LDA run on AsCl5 [C2/m], at 2 gigapascals (remark: doubtful) finished: mh* (harmonic average over directions) = 2.151 m_e
MS-B86bl run on Heusler MnFe2Si, ε_biax = -1.5% in the (001) plane finished: average DOS within approximately ±0.2 eV of the Fermi level = 0.537 states/eV per atom, average vF = 1.692 10⁵ m/s, spin polarisation near the Fermi level = 99.61 %, highest spin moment of any atom = 2.516 μ_B, average in-plane normal stress (+ tensile, − compressive) = 0.795 GPa
HSE06 run on Ba4SnGe3O12 [P1], biaxially strained by +2% in the (001) plane, cell otherwise fixed (remark: doubtful: two programs disagree under PBEsol) finished: total energy per atom referenced to zero strain = 4.046 meV per atom
PET-OMat-S (machine-learned potential) run on NpP [Pm-3m] finished: heat of formation = -0.7 eV/atom